DFT results

crystal & space group & case & functional & result \\
\hline
La2CoSb3 & P4mm & - & r2SCAN+rVV10 & energy of formation -0.89 eV per atom \\
HfZnSi2 & Pmma & - & r2SCAN & volume 17.0 Å³ per atom \\
Fe3Ni24Ge4Sb & Pm-3m & (111) surface & r2SCAN & surface energy 1.84 J/m² \\
SrAlC₂ & C2/m & - & r2SCAN & density 3.70 g/cm³; cohesive energy 5.24 eV/atom \\